rubidium iodide (RbI), freestanding sheet / GGA-PBEsol / ionization energy 5.66 eV
tetragonal Zr2GeSiS2 (space group P-4m2), (001) biaxial strain, ε = +0.8% / LAK / volume 18.2 Å³/atom
tetragonal Au3In3N2As2 (space group P4mm) / PET-MAD-S 1.6 (machine-learned potential) (remark: without LO-TO splitting) / highest zone-center phonon frequency 538 cm-1
orthorhombic Fe7P6As (space group Cmc2_1) / GGA-PBE / formation energy -0.51 eV/atom
tetragonal Ta3W2Ru5 (space group P4/mmm) / WC / formation energy -0.10 eV/atom
In6GaAlN8 (space group P3m1) / GGA-PBEsol / volume 14.2 Å³/atom
CsCuMnF5 (space group Imma) / PBE+U / formation energy -2.61 eV/atom
monoclinic In2Al2BAs5 (space group Cm), (001) biaxial strain, ε = -2% / PET-OMat-S+D3(BJ) (machine-learned potential) / volume 22.2 Å³/atom
tetragonal NaBiSSe (space group I4_1md), (110) biaxial strain, ε = -1% / PET-OMAD-S+D3(BJ) (machine-learned potential) / volume 22.9 Å³/atom
B4N3P (space group Amm2) / vdW-DF2 / hole mass (harmonic mean over directions) 0.360 m_e
orthorhombic BaYCr3O7 (space group Cmm2) / r²SCAN / net magnetic moment 0.75 μB/atom
trigonal In5AlP4As2 (space group P3m1), -3% (0001) biaxial strain, out-of-plane dimension fixed / GGA-PBEsol / calculated smallest direct gap 0.545 eV
cubic TaNiSi (space group F-43m) / PET-OMat-S (machine-learned potential) / shear modulus (Hill average) 65.13 GPa / Young's modulus (Hill average) 175.9 GPa / elastic constant C11 277.8 GPa / elastic constant C12 155.6 GPa / elastic constant C44 67.97 GPa / Poisson's ratio (Hill average) 0.351
trigonal InGaP2 (space group P3m1), ε_[11-20] = +1%, uniaxial / GFN1-xTB (tight binding) / energy relative to the unstrained cell 0.617 meV/atom / uniaxial stress, positive in tension 0.858 GPa
rhombohedral WSSe (space group R3m) / r²SCAN+D3(BJ) / volume 19.2 Å³/atom
Sr2NbTiO6 (space group P4/mmm) / r²SCAN / density of states within about 0.2 eV of the Fermi level 0.185 states/eV per atom